formula	symmetry	system	functional	result
CrAcSrO4	I4mm	-	DFT (r2SCAN)	V/N 13.8 Å^3/atom
Sr2CuGeSi2	Fmmm	(012) surface	DFT-PBEsol	surface energy per unit area 0.93 J m-2